{"formula": "antipolar orthorhombic (Pbca) Hf0.75Zr0.25O2 doped with 12.5 cat.% Al, charge-compensated by oxygen vacancies on 3.12% of the O sites", "case": "unstressed, disorder represented by a single Hf21Zr7Al4O62 quasirandom cell", "xc": "r2SCAN+rVV10", "CN_eff(Al)": 4.8, "mean bond length at Al sites [Å]": 1.862, "CN_eff(Hf)": 6.6, "mean bond length at Hf sites [Å]": 2.123, "CN_eff(Zr)": 6.8, "mean bond length at Zr sites [Å]": 2.158}